{"compound": "O at the Σ9 (111)/(-1-15)[1-10] asymmetric tilt grain boundary in fcc Cu", "system": "1.0 solute atoms per nm²", "method": "PBEsol", "remark": "the same calculation in r2SCAN missed its lab check; a lower structure may exist", "minimum segregation energy over all sites, relative to the most stable bulk Cu site (negative if bound) [eV]": -0.85}